Within r²SCAN+rVV10, CaSnSb (P4/nmm) is found to have an optical reflectivity R at 450 nm of 39 %, an optical reflectivity R at 550 nm of 46 %, an optical reflectivity R at 633 nm of 47 % and an optical reflectivity R at 650 nm of 48 %.

Sc₄InAlN₂ (#187) was studied in DFT-r2SCAN, where its optical reflectivity R at 450 nm equals 44 %, its optical reflectivity R at 550 nm equals 49 %, its optical reflectivity R at 633 nm equals 47 % and its optical reflectivity R at 650 nm equals 47 %.

Within DFT-r2SCAN, PdAuO2 (C2/m) is found to have an optical reflectivity R at 450 nm of 28 %, an optical reflectivity R at 550 nm of 36 %, an optical reflectivity R at 633 nm of 39 % and an optical reflectivity R at 650 nm of 39 %.

LaPt₂ZnGa (#119) was studied in DFT-r2SCAN, where its optical reflectivity R at 450 nm equals 43 %, its optical reflectivity R at 550 nm equals 40 %, its optical reflectivity R at 633 nm equals 64 % and its optical reflectivity R at 650 nm equals 66 %.